According to r²SCAN, Cs2HgCdF6 in Fm-3m has an E_form of -2.46 eV per atom.
According to r²SCAN, AsKSiTe in Pca2₁ has an optical dielectric constant of 6.21, a lowest optical phonon frequency at Γ of 32 1/cm, a frequency of the highest optical mode at the Γ point (LO–TO splitting included) of 412 1/cm and an average polar-mode frequency ⟨ω⟩ of 124 1/cm.